Simulation summary

Task: estimate the r2SCAN meta-GGA result for the antimony–vacancy pair ($\mathrm{Sb_{Si}}$–$\mathrm{V_{Si}}$) in Si (remark: the host may rearrange around v_Si(-2)).
Answer: association energy for ($\mathrm{Sb_{Si}}$-$\mathrm{V_{Si}}$)′ formed from $\mathrm{Sb_{Si}}^{•}$ + $\mathrm{V_{Si}}$′′ (energy released on pairing) 1.72 eV